Within HSE06, hexagonal Ti6MnP2 (P-62m, No. 189) (remark: doubtful: it includes the strain energy of another functional's geometry) is found to have a formation energy per atom of -0.58 eV per atom.
Within PBEsol, tetragonal TiCu8 (I4/mmm, No. 139) is found to have a formation energy per atom of 0.02 eV per atom.